Simulation summary

crystal, case, theory, remark, "ΔE_B(O 1s, initial state) with respect to the pristine-film O average [eV]", initial-state O 1s core-level shift (CLS) from the same atom's binding energy in the pristine structure [eV]
non-crystalline In-Ga oxide of metal composition In:Ga = 1:1, "O atom (bonded to 2 In and 1 Ga; 3.04 Å from the defect) at interstitial H (charge +1; as a hydroxyl; nearest metals In at 2.7 Å, In at 2.7 Å, In at 2.7 Å, Ga at 3.0 Å and In at 3.3 Å)", r2SCAN meta-GGA, "not checked against measurements; a learned potential made the glass; without the cell's charged background, about 0.2 eV higher per unit of positive charge; with the core hole its sign may differ", -0.37, 0.08
"In-Ga-Zn oxide (amorphous, 1:1:4 metal atomic ratio)", "O atom (bonded to 4 Zn; 3.14 Å from the defect) at interstitial H (charge -1; as a hydroxyl; nearest metals Zn at 2.5 Å, Zn at 2.6 Å, In at 2.7 Å, In at 2.8 Å and Zn at 2.9 Å)", r2SCAN meta-GGA, "not checked against measurements; a learned potential made the glass; it may ionize in a larger cell; metals trap two of the electrons, and in HSE06 such forms are almost never as stable as charge +1; without the cell's charged background, about 0.2 eV higher per unit of positive charge; with the core hole its sign may differ", 0.14, -0.01
InGaZnO₄ in the amorphous state, "O atom (of a hydroxyl; neighbours Ga at 1.97 Å (which has 5 O), Ga at 2.09 Å (5 O), Zn at 2.35 Å (5 O); H at 0.971 Å; 0.97 Å from the defect) at interstitial H (charge -1; as a hydroxyl; nearest metals Ga at 2.5 Å, Ga at 2.5 Å, Ga at 2.8 Å, Ga at 2.9 Å and In at 3.0 Å)", r2SCAN meta-GGA, "not checked against measurements; a learned potential made the glass; metals trap two of the electrons, and in HSE06 such forms are almost never as stable as charge +1; includes a lasting rearrangement of the glass; without the cell's charged background, about 0.2 eV higher per unit of positive charge; with the core hole its sign may differ", 0.46, 0.80
amorphous In-Ga-Zn oxide (In:Ga:Zn = 1:2:1), "O atom (bonded to 3 In and 1 Ga; 3.33 Å from the defect) at interstitial H (charge -1; as a hydroxyl; nearest metals In at 2.6 Å, Ga at 2.6 Å, In at 2.6 Å, Ga at 2.9 Å and Ga at 3.3 Å)", r2SCAN meta-GGA, "not checked against measurements; a learned potential made the glass; metals trap two of the electrons, and in HSE06 such forms are almost never as stable as charge +1; includes a lasting rearrangement of the glass; without the cell's charged background, about 0.2 eV higher per unit of positive charge; with the core hole its sign may differ", 0.23, 0.09
amorphous In-Ga-Zn oxide (In:Ga:Zn = 3:1:2), "O atom (bonded to 3 In and 1 Zn; 3.18 Å from the defect) at interstitial H (charge -1; as H on metal; nearest metals In at 1.8 Å, In at 2.0 Å, In at 2.8 Å, In at 3.0 Å and In at 3.4 Å)", r2SCAN meta-GGA, "not checked against measurements; a learned potential made the glass; usually not the lowest form at this charge; includes a lasting rearrangement of the glass; without the cell's charged background, about 0.2 eV higher per unit of positive charge; with the core hole its sign may differ", -0.27, -0.10
"In-Ga-Zn oxide (amorphous, 2:1:2 metal atomic ratio)", "O atom (bonded to 3 In and 1 Ga; 3.11 Å from the defect) at an O vacancy (charge 0; the missing O was bonded to 1 In, 1 Ga and 2 Zn; nearest metals Zn at 1.6 Å, Ga at 1.8 Å, Zn at 1.8 Å, In at 2.9 Å and Zn at 3.4 Å)", r2SCAN meta-GGA, not checked against measurements; a learned potential made the glass; with the core hole its sign may differ, -0.30, -0.15
In₂O₃ in the amorphous state, "O atom (bonded to 4 In; 3.39 Å from the defect) at interstitial H (charge +1; as a hydroxyl; nearest metals In at 2.5 Å, In at 2.5 Å, In at 2.6 Å, In at 2.7 Å and In at 2.8 Å)", r2SCAN meta-GGA, "not checked against measurements; a learned potential made the glass; without the cell's charged background, about 0.2 eV higher per unit of positive charge; with the core hole its sign may differ", 0.12, 0.11
amorphous In-Zn oxide (In:Zn = 5:1), "O atom (bonded to 3 In; 2.70 Å from the defect) at an O vacancy (charge 0; the missing O was bonded to 3 In; nearest metals In at 1.9 Å, In at 2.5 Å, In at 2.5 Å, In at 3.1 Å and In at 3.3 Å)", r2SCAN meta-GGA, not checked against measurements; a learned potential made the glass; it may ionize in a larger cell; with the core hole its sign may differ, -0.05, 0.30
"In-Ga-Zn oxide (amorphous, 2:1:3 metal atomic ratio)", "O atom (bonded to 1 In, 1 Ga and 2 Zn; 2.56 Å from the defect) at interstitial H (charge -1; as H on metal; nearest metals Ga at 1.6 Å, Ga at 2.0 Å, Zn at 2.6 Å, Zn at 3.1 Å and In at 3.3 Å)", r2SCAN meta-GGA, "not checked against measurements; a learned potential made the glass; usually not the lowest form at this charge; without the cell's charged background, about 0.2 eV higher per unit of positive charge; with the core hole its sign may differ", -0.63, -0.10
"In-Ga-Zn oxide (amorphous, 1:4:1 metal atomic ratio)", "O atom (bonded to 3 Ga; 2.94 Å from the defect) at an O vacancy (charge +2; the missing O was bonded to 1 In and 2 Ga; nearest metals In at 2.2 Å, Ga at 2.7 Å, Ga at 2.8 Å, In at 3.3 Å and Ga at 3.5 Å)", r2SCAN meta-GGA, "not checked against measurements; a learned potential made the glass; without the cell's charged background, about 0.2 eV higher per unit of positive charge; with the core hole its sign may differ", 0.47, 0.05
non-crystalline In-Ga oxide of metal composition In:Ga = 1:2, "O atom (bonded to 2 In and 1 Ga; 2.82 Å from the defect) at interstitial H (charge +1; as a hydroxyl; nearest metals Ga at 2.5 Å, In at 2.6 Å, In at 2.6 Å, In at 2.9 Å and In at 2.9 Å)", r2SCAN meta-GGA, "not checked against measurements; a learned potential made the glass; includes a lasting rearrangement of the glass; without the cell's charged background, about 0.2 eV higher per unit of positive charge; with the core hole its sign may differ", 0.00, -0.09
"In-Ga-Zn oxide (amorphous, 3:1:1 metal atomic ratio)", "O atom (bonded to 1 In, 1 Ga and 1 Zn; 3.04 Å from the defect) at an O vacancy holding one H (charge +1; as H on metal; the missing O was bonded to 2 In and 2 Zn; nearest metals Zn at 1.8 Å, In at 2.2 Å, Zn at 2.6 Å, In at 3.1 Å and Ga at 3.1 Å)", r2SCAN meta-GGA, "not checked against measurements; a learned potential made the glass; without the cell's charged background, about 0.2 eV higher per unit of positive charge; with the core hole its sign may differ", 0.24, 0.11